Calculated properties

Formula	System	Functional	Remark	Quadrupole coupling C_Q of ⁷¹Ga [MHz]	Field-gradient asymmetry η
low-density amorphous structure of InGaZnO$_4$ at 4.75 grams per cubic centimetre	Ga atom (with a share of the trapped electrons; neighbours O at 1.83, 1.88 and 1.93 Å; nearest metal Ga at 2.42 Å; 2.96 Å from the defect) at interstitial H (charge -1; as a hydroxyl; nearest metals Ga at 2.4 Å, Zn at 2.6 Å, In at 2.6 Å, Ga at 3.0 Å and Ga at 3.1 Å)	LAK on r2SCAN geometries	such values missed their lab check; a learned potential made the glass; metals trap two of the electrons, and in HSE06 such forms are almost never as stable as charge +1; includes a lasting rearrangement of the glass	24.6	0.84
amorphous Ga2O3	Ga atom (bonded to 4 O at 1.80 to 1.93 Å), defect-free, quenched sample 1	r²SCAN	such values missed their lab check; a learned potential made the glass	-17.2	0.29